{"formula": "CuCoRu", "case": "(10-10) thin film, ~9 Å thick", "xc": "PBEsol", "density of states within about 0.2 eV of the Fermi level [states/eV per atom]": 1.226, "spin polarisation near the Fermi level [%]": -2.66, "largest spin moment on one atom [μB]": 1.743}
{"formula": "CuAu2", "sg": "I4/mmm, #139", "case": "(0 0 1) facet, film 5.7 angstroms in thickness", "xc": "HSEsol+SOC", "density of states within about 0.2 eV of the Fermi level [states/eV per atom]": 0.243}
{"formula": "Tb2B2C3", "sg": "Cmmm", "case": "(100) surface, 6.6 Å film", "xc": "PBEsol", "density of states within about 0.2 eV of the Fermi level [states/eV per atom]": 2.174, "spin polarisation near the Fermi level [%]": -82.43, "largest spin moment on one atom [μB]": 5.902}
{"formula": "LaBaTe2", "sg": "R-3m, #166", "case": "(11-20) facet, film 9.3 angstroms in thickness", "xc": "r²SCAN+rVV10", "density of states within about 0.2 eV of the Fermi level [states/eV per atom]": 0.542}
{"formula": "ZnPtBa", "sg": "P63/mmc, #194", "xc": "r2SCAN", "density of states within about 0.2 eV of the Fermi level [states/eV per atom]": 0.417}
{"formula": "CrNb2TaN2", "sg": "P4/nmm, #129", "case": "(1 0 0) facet, film 9.2 angstroms in thickness", "xc": "PBEsol", "density of states within about 0.2 eV of the Fermi level [states/eV per atom]": 0.655}
{"formula": "Pd4Te", "sg": "P-421c, #114", "case": "(0 0 1) facet, film 5.7 angstroms in thickness", "xc": "HSE06", "density of states within about 0.2 eV of the Fermi level [states/eV per atom]": 0.435}
{"formula": "GeO2", "case": "(001) thin film, roughly 10 Å in thickness, outermost O sites occupied by Se", "xc": "PBEsol", "density of states within about 0.2 eV of the Fermi level [states/eV per atom]": 0.078}
{"formula": "Ag2CuZn3", "sg": "Cmmm", "case": "(010) surface, 19.0 Å film", "xc": "r2SCAN", "density of states within about 0.2 eV of the Fermi level [states/eV per atom]": 0.252}
{"formula": "Co2SrGeN", "sg": "Cmcm, #63", "case": "(1 0 0) facet, film 7.8 angstroms in thickness", "xc": "r2SCAN", "density of states within about 0.2 eV of the Fermi level [states/eV per atom]": 0.723}
{"formula": "Au3Y2Ca2", "sg": "R-3m, #166", "xc": "LDA", "density of states within about 0.2 eV of the Fermi level [states/eV per atom]": 0.678}
{"formula": "AgPdZr", "sg": "I4mm, #107", "case": "(1 1 0) facet, film 7.4 angstroms in thickness", "xc": "mBEEF", "density of states within about 0.2 eV of the Fermi level [states/eV per atom]": 0.655}
{"formula": "VNi2Ge", "case": "(010) film, about 8 Å thick (on the ordered crystal's own axes)", "xc": "PBEsol", "density of states within about 0.2 eV of the Fermi level [states/eV per atom]": 0.804}
{"formula": "Cu3Co", "sg": "P-6m2, #187", "case": "(11-20) facet, film 5.0 angstroms in thickness", "xc": "PBEsol", "density of states within about 0.2 eV of the Fermi level [states/eV per atom]": 0.715, "spin polarisation near the Fermi level [%]": -42.25, "largest spin moment on one atom [μB]": 1.801}
{"formula": "NbTa2Si2", "sg": "P4/mbm, #127", "case": "(1 0 0) facet, film 6.7 angstroms in thickness", "xc": "r2SCAN", "density of states within about 0.2 eV of the Fermi level [states/eV per atom]": 0.905}
{"formula": "PtIr5", "sg": "P4/mmm, #123", "xc": "PBEsol", "density of states within about 0.2 eV of the Fermi level [states/eV per atom]": 1.002}